Computed values

Y2MgIn (P4/mmm) by r2SCAN meta-GGA -> interband ε2 (3 eV) 13, interband ε2 (5 eV) 5.8
Ti6RhTe2 (P-62m) by r2SCAN meta-GGA -> interband ε2 (0.5 eV) 57, interband ε2 (0.75 eV) 45, interband ε2 (1 eV) 44, interband ε2 (1.25 eV) 39, interband ε2 (1.5 eV) 29, interband ε2 (2 eV) 23
Hf2IrZn (P4/mmm, no. 123) by r2SCAN meta-GGA -> interband ε2 (0.5 eV) 49, interband ε2 (0.75 eV) 42, interband ε2 (1 eV) 23, interband ε2 (1.25 eV) 19, interband ε2 (1.5 eV) 25, interband ε2 (2 eV) 22
Ca3Ag2Au9 (Immm, no. 71) by r2SCAN meta-GGA -> interband ε2 (3 eV) 6.9, interband ε2 (5 eV) 4.6
SrNi2Pt3 (P6/mmm, no. 191) by r2SCAN meta-GGA -> interband ε2 (0.5 eV) 91, interband ε2 (0.75 eV) 61, interband ε2 (1 eV) 47, interband ε2 (1.25 eV) 40, interband ε2 (1.5 eV) 31, interband ε2 (2 eV) 25
Y3ScGe2C (Immm, no. 71) by r2SCAN meta-GGA -> interband ε2 (3 eV) 9.6, interband ε2 (5 eV) 7.8
Sc2W2C3 (C2/m, no. 12) by r2SCAN meta-GGA -> interband ε2 (3 eV) 11, interband ε2 (5 eV) 8.7
ordered NbW1.5Mo0.5 (Cmmm, no. 65) by r2SCAN meta-GGA -> interband ε2 (3 eV) 21, interband ε2 (5 eV) 26